Calculations on monoclinic LaSbF$_{8}$ (P2$_{1}$/m) with DFT-r2SCAN yield an electron effective mass of 1.10 m_e. Calculations on orthorhombic calcium pentafluoroaluminate (CaAlF$_{5}$) (Immm) with DFT-r2SCAN yield an electron effective mass of 0.62 m_e. Calculations on CsRbSb2Se4 (C2) with r²SCAN+rVV10 yield an electron effective mass of 0.65 m_e. Calculations on monoclinic Pb$_{3}$Cd$_{2}$O$_{8}$ (C2/m) with DFT-r2SCAN yield an electron effective mass of 0.20 m_e. With r²SCAN+rVV10, we obtain for monoclinic Tl$_{3}$Pb$_{2}$NbS$_{6}$ (C2/m) an electron effective mass of 1.60 m_e. With r²SCAN+rVV10, we obtain for tetragonal Na$_{5}$At$_{4}$Cl (I4/mmm) an electron effective mass of 0.24 m_e. Calculations on vacancy-ordered double perovskite cesium tellurium iodide with r²SCAN+rVV10 yield an electron effective mass of 0.29 m_e. Calculations on monoclinic MgVP$_{2}$O$_{7}$ (C2) with r²SCAN+U yield an electron effective mass of 0.59 m_e. Calculations on monoclinic cadmium hypophosphite (Cd(H$_{2}$PO$_{2}$)$_{2}$) (C2/c) with r²SCAN+rVV10 yield an electron effective mass of 2.00 m_e. With r²SCAN+rVV10, we obtain for monoclinic C$_{14}$H$_{20}$O$_{5}$ (P2$_{1}$) an electron effective mass of 4.30 m_e. With r²SCAN+rVV10, we obtain for monoclinic CsCdGaBr$_{4}$ (P2$_{1}$/m) an electron effective mass of 1.00 m_e. With r²SCAN+rVV10, we obtain for tetragonal BaAg$_{4}$Br$_{6}$ (I$\bar{4}$2m) an electron effective mass of 0.36 m_e. With DFT-r2SCAN, we obtain for monoclinic PdTeO$_{4}$ (C2/c) an electron effective mass of 1.60 m_e. With r²SCAN+rVV10, we obtain for monoclinic NpS$_{2}$Br$_{2}$ (C2/m) an electron effective mass of 18.00 m_e. Calculations on tetragonal indium phosphide (InP) (P4$_{2}$/mnm) with r²SCAN+rVV10 yield an electron effective mass of 0.10 m_e. When InP (phase not stated) is measured, the electron mass is 0.077 m_e (single crystal, 77 K, n-type, band-edge mass extrapolated to zero field, infrared cyclotron resonance). Calculations on orthorhombic La$_{2}$CuInSe$_{4}$ (Cmcm) with r²SCAN+rVV10 yield an electron effective mass of 0.81 m_e. With r²SCAN+rVV10, we obtain for RaCl2 (Fm-3m) an electron effective mass of 0.38 m_e. Calculations on C14H15FN2O2S (P-1) with r²SCAN+rVV10 yield an electron effective mass of 8.50 m_e. Calculations on triclinic AgGeH$_{2}$F$_{8}$ (P$\bar{1}$) with r²SCAN+rVV10 yield an electron effective mass of 20.00 m_e. Calculations on monoclinic K$_{2}$CeNpTe$_{4}$ (P2/m) with r²SCAN+rVV10 yield an electron effective mass of 24.00 m_e. With r²SCAN+U, we obtain for triclinic HgFeF$_{6}$ (P$\bar{1}$) an electron effective mass of 2.90 m_e. Calculations on cubic magnesium hexafluorozirconate with DFT-r2SCAN yield an electron effective mass of 12.00 m_e. Calculations on hexagonal CsAs$_{4}$O$_{6}$Br (P6/mmm) with r²SCAN+rVV10 yield an electron effective mass of 0.45 m_e. With DFT-r2SCAN, we obtain for tetragonal RbNa$_{2}$PO$_{4}$ (I$\bar{4}$2m) an electron effective mass of 0.49 m_e. Calculations on hexagonal lanthanum fluorosulfide (LaSF) (P6$_{3}$/mmc) with DFT-r2SCAN yield an electron effective mass of 1.40 m_e. With DFT-r2SCAN, we obtain for AgCuZrSe3 (P21/m) an electron effective mass of 0.73 m_e. Calculations on orthorhombic NaCa$_{3}$Sb$_{2}$H (Immm) with r²SCAN+rVV10 yield an electron effective mass of 0.65 m_e. With r²SCAN+rVV10, we obtain for triclinic C$_{20}$H$_{18}$CdN$_{8}$O$_{10}$ (P$\bar{1}$) an electron effective mass of 3.10 m_e. Calculations on monoclinic Ca$_{5}$NbN$_{5}$ (Cm) with DFT-r2SCAN yield an electron effective mass of 0.73 m_e. Calculations on orthorhombic RbBiF$_{4}$ (Pmmn) with DFT-r2SCAN yield an electron effective mass of 1.70 m_e. With r²SCAN+rVV10, we obtain for rhombohedral GeP$_{2}$S$_{6}$ (R3) an electron effective mass of 0.48 m_e. Calculations on monoclinic KTlRuCl$_{6}$ (C2) with r²SCAN+rVV10 yield an electron effective mass of 17.00 m_e.